## SSc2Si (I41/amd)
HSE06 results
mean atomic volume: 19.1 Å³/atom